First-principles data

Calculations on MgZnO2 in P3m1 (+1% biaxial strain in the (0001) plane) with LDA yield an energy difference ΔE with respect to the unstrained lattice of 1.330 meV/atom and an avg. in-plane stress (+ = tension) of 1.933 GPa. With MACE-MPA-0 (machine-learned potential), we obtain for Ta3AlC2 MAX phase (+1.5% uniaxial deformation along [0001]) an energy difference ΔE with respect to the unstrained lattice of 2.652 meV/atom and a uniaxial stress (tension positive) of 4.260 GPa. With GGA-PBEsol, we obtain for a 2D sheet of InS (+1.5% uniaxial strain along the shortest lattice vector) an energy difference ΔE with respect to the unstrained lattice of 1.186 meV/atom and a uniaxial stress (tension positive) of 0.822 N/m. Calculations on GaAlP2 in Pmn2_1 ((001) biaxial strain, ε = -1.5%) with PET-OMAD-S+D3(BJ) (machine-learned potential) yield an energy difference ΔE with respect to the unstrained lattice of 3.420 meV/atom and an avg. in-plane stress (+ = tension) of -1.879 GPa. With rev-vdW-DF2, we obtain for Mo2S3Se in P21/m (+2.4% biaxial strain in the (001) plane, other dimensions held) an energy difference ΔE with respect to the unstrained lattice of 15.86 meV/atom and an avg. in-plane stress (+ = tension) of 5.674 GPa. Calculations on InAlPAs in P3m1 ((0001) biaxial strain, ε = -0.8%) with PET-OMAD-S (machine-learned potential) yield an energy difference ΔE with respect to the unstrained lattice of 1.387 meV/atom and an avg. in-plane stress (+ = tension) of -1.144 GPa. Calculations on Al2NP in R3m (+1.5% equibiaxial strain in (0001), other strain components zero) with GGA-PBE yield an energy difference ΔE with respect to the unstrained lattice of 5.221 meV/atom and an avg. in-plane stress (+ = tension) of 3.582 GPa. With PET-MAD-S 1.6+D3(BJ) (machine-learned potential), we obtain for a 2D sheet of In6TeSSe4 (+3.2% in-plane uniaxial strain perpendicular to the shortest lattice vector) an energy difference ΔE with respect to the unstrained lattice of 5.392 meV/atom and a uniaxial stress (tension positive) of 1.506 N/m.